First-principles data

FePt6Pd (P4/mmm), neutral Pd-on-Fe antisite, 32-atom cell, from the pure elements
functional: DFT (PBEsol)
E$_{f}$: 0.9 eV